First-principles data

compound & symmetry & method & elastic constant (C11) [GPa] & elastic constant (C12) [GPa] & elastic constant (C13) [GPa] & elastic constant (C22) [GPa] & elastic constant (C23) [GPa] & elastic constant (C33) [GPa] \\
\hline
Nb5Pt & Cmmm & r2SCAN & 280 & 160 & 153 & 301 & 149 & 288 \\